Computed values

Calculations on the I3 (T2) stacking fault on (0001) in ZnO [P63mc] with PBEsol on r2SCAN geometries yield a −eΔφ across the fault, going toward the cation face (φ = electrostatic potential) of -0.142 eV.
With r2SCAN-D4//ωB97X-D3(BJ), we obtain for the gas-phase dissociative electron attachment e⁻ + InMe3(thf) → InMe3⁻ + THF (thf: tetrahydrofuran) (remark: not checked against measurements) a 0 K thermochemical threshold energy of 0.24 eV.
With DFT-r2SCAN, we obtain for a Zn atom (bonded to 4 O; 3.01 Å from the defect) at interstitial H (charge -1; as H on metal; nearest metals Zn at 1.6 Å, In at 2.5 Å, Zn at 2.7 Å, Zn at 3.0 Å and In at 3.1 Å) in amorphous InGaZnO4 of low density (4.75 g/cm³) (remark: such values missed their lab check; a learned potential made the glass; usually not the lowest form at this charge; includes a lasting rearrangement of the glass) a nuclear quadrupole coupling constant C_Q of ⁶⁷Zn of 17.8 MHz and a η<sub>Q</sub> of 0.35.
Calculations on near-interface O vacancy in SiO<sub>2</sub>/Si(111) (1.0 Å into the amorphous SiO2 from interface 2, at a site bonded to 2 Si) with DFT-HSE06 (remark: one site in one model; one charge is only metastable; not converged with the cell's size; this method missed its lab check) yield an E<sub>t</sub> − E<sub>v</sub> (+2/+1), Si of -0.07 eV, a (+2/+1) charge transition level below the CBM of Si of 1.19 eV, a +2/+1 trap level above the valence band edge of amorphous SiO<sub>2</sub> of 3.57 eV, a conduction band minimum of amorphous SiO<sub>2</sub> minus the (+2/+1) charge transition level of 3.90 eV, an E<sub>t</sub> − E<sub>v</sub> (+2/0), Si of -1.10 eV and a (+2/0) charge transition level below the CBM of Si of 2.23 eV.
With HSE06 ΔSCF on r2SCAN+rVV10 geometries, we obtain for a surface N atom (bonded to 2 Al, and to Mo of the adsorbate; 0.2 Å above the adsorbate-free surface's top heavy atom) beside reacted MoO2Cl2 (split into ClMoO2 (on Al and N) and Cl (on Al)) on bare AlN(10-10) (coverage 1.08 per nm²) (remark: its lab check passed, but had no case like this; other products may be lower) a N 1s BE (vs. E<sub>vac</sub> of the adsorbate-free surface, one-point calibration to experiment) of 401.52 eV and a N 1s binding energy shift relative to the substrate peak of 0.39 eV.
With DFT-r2SCAN, we obtain for Hf<sub>0.5</sub>Zr<sub>0.5</sub>O<sub>2</sub> in the tetragonal P42/nmc structure with Y replacing 12.5% of the cations, charge-balanced by vacancies on 3.12% of the O sites (clamped to the polar phase's (111) plane at -2% biaxial strain, in its own lowest orientation, one quasi-random Hf14Zr14Y4O62 cell) (remark: not checked against measurements; the tetragonal cell is distorted, and is tetragonal only on average) a short lattice constant of the pseudocubic cell of 5.101 Å, a length of the middle pseudocubic axis of 5.128 Å and a longest edge of the pseudocubic cell of 5.154 Å.
Calculations on a C atom (in C2H5; bonded to 2 H and C, and to 2 Rh of the surface) of reacted ZnEt2 (split into C2H5Zn (on Rh) and C2H5 (on Rh)) on bare Rh(111) slab (coverage 1.01 per nm²) with r2SCAN+rVV10 (remark: other products may be lower) yield a min. C-H bond distance of 1.10 Å, a C-H bond length (max) of 1.16 Å, a carbon–carbon bond length of 1.52 Å, a shortest C–Rh bond length to the surface of 2.10 Å, a longest C–Rh(surf) bond length of 2.35 Å and a height h above the top non-H atom of the adsorbate-free slab of 1.9 Å.
With ωB97M-V/SMD//B3LYP-D4, we obtain for the aqueous cleavage of the Si-Si bond of SiH(OH)-SiH2 in the ring SiH(OH)(SiH2)4 (a cluster model of amorphous silicon) by HF (3 further explicit waters, etchant at 1 mol/L, associative path) (remark: this method missed its lab check) a Gibbs energy change ΔG for forming the prereaction complex from the separated reactants at 25 °C of 19.3 kJ/mol, a Gibbs activation energy ΔG‡ of TS1 measured from the separate reactants (2 H transfers with formation of the Si-F bond, 25 °C) of 54.3 kJ/mol, a G(first intermediate, adduct) − G(separated reactants) at 25 °C of 48.1 kJ/mol, a free energy of the Si–Si cleavage transition state TS2 at 25 °C relative to the reactants at infinite separation of 66.1 kJ/mol, a Gibbs free energy of the second intermediate (bond cleaved, new group on the central atom) relative to the separated reactants at 25 °C of 52.2 kJ/mol and a G(product complex) − G(separated reactants) at 25 °C of -99.7 kJ/mol.
With ωB97X-D3(BJ), we obtain for the transition state of the gas-phase protolysis Rh(acac)(cod) + HCl → Rh(cod)Cl + Hacac (singlet path; Hacac: acetylacetone (enol), acac: acetylacetonate, cod: 1,5-cyclooctadiene) a length of the forming H–O bond of 1.18 Å and a Mayer bond order (MBO) of the H–O bond being formed of 0.42.
With DFT-HSE06, we obtain for the (O<sub>i</sub> + N<sub>C</sub>) complex in 4H-SiC (4H polytype, charge 0, spin 1/2, on the quasi-cubic site of C, about Cs symmetry, nucleus: Si with 4 C at 1.88 to 1.89 Å, 2.71 Å from the atom with the most spin, mean of 2 alike) (remark: this charge is never the stable one) a Voronoi spin population of the atom of 0.045 electrons, a local s-channel spin population (PAW-sphere projection) of 0.003 electrons, a p-projected spin magnetization within the atom's PAW sphere of 0.001 electrons and a d-projected spin magnetization within the atom's PAW sphere of 0.009 electrons.
With HISS, we obtain for an O vacancy near the interface of amorphous HfO2 on amorphous InGa3Zn2O8 (5.8 Å into the amorphous HfO2 from interface 1) (remark: one site in one model; shallow levels aren't counted; a lower structure may be missing) a q for E<sub>VBM</sub> ≤ E<sub>F</sub> ≤ E<sub>CBM</sub> in a-InGa<sub>3</sub>Zn<sub>2</sub>O<sub>8</sub> of 2 e.
With optB86b-vdW, we obtain for monolayer α-In<sub>2</sub>Se<sub>3</sub> (tetrahedral side up) atop monolayer α-In<sub>2</sub>Se<sub>3</sub> (tetrahedral side down) in the AbBcA BaCcB arrangement (at -4% biaxial strain, sites lettered from the bottom, anions in capitals) (remark: not checked against measurements; a layer's own planes slip at some shifts, so it may keep its form only by symmetry; sensitive to the choice of valence shells) a d<sub>int</sub> (distance between the layers' facing atomic planes) of 3.028 Å.
With RPBE//rev-vdW-DF2, we obtain for TiBr4 [Pa-3] (remark: not checked against measurements) an enthalpy of formation at 298 K from solid Ti and Br<sub>2</sub> gas at 1 bar (harmonic approximation) of -1.230 eV/atom.
With r2SCAN+rVV10, we obtain for the removal of one surface atom as H2O(g) on fluorinated α-Al2O3(0001), with 15.3 bridging F per nm², after adsorbing 5.8 HF per nm² (1.37 nm² cell) (remark: not checked against measurements; a rebuilt layer, which a real surface needn't reach; an upper bound) an energy cost of removal at the easiest site found, with any ligands abstracted from the surface of 1.55 eV.
Calculations on the abstraction reaction HfF<sub>4</sub> + H → HfF<sub>3</sub> + HF in the gas phase with ωB97X-D3(BJ) yield an activation entropy at 298 K and 1 bar relative to the separated reactants on the doublet surface of -78.7 J/(mol K) and a ΔE<sub>ZPE</sub> (doublet TS minus separated reactants) of 10.5 kJ/mol.
With LAK on r2SCAN geometries, we obtain for an O atom (bonded to 3 In and 1 Zn; 3.94 Å from the defect) at an O vacancy (charge 0; the missing O was bonded to 3 In; nearest metals In at 1.8 Å, In at 1.9 Å, In at 2.5 Å, In at 3.2 Å and Zn at 3.5 Å) in amorphous In-Ga-Zn-O (In:Ga:Zn = 2:1:2) (remark: such values missed their lab check; a learned potential made the glass) a ¹⁷O quadrupolar coupling constant C_Q of -2.36 MHz.